compound & space group & case & theory & frequency at which the normalised accumulated lattice thermal conductivity reaches 50% [1/cm] & frequency at which the normalised accumulated lattice thermal conductivity reaches 90% [1/cm] \\
\hline
hexagonal La3BeScS7 & P6_3 & for T = 300 K & r²SCAN & 39 & 177 \\
tetragonal tricalcium aluminate (Ca3Al2O6) & I4/mmm & for T = 300 K & r²SCAN & 134 & 468 \\
orthorhombic CsNdHgSe3 & Cmcm & for T = 300 K & r2SCAN+rVV10 & 28 & 83 \\
rhombohedral Ca3Al2(SeO3)6 & R-3c & for T = 600 K & r²SCAN & 51 & 105 \\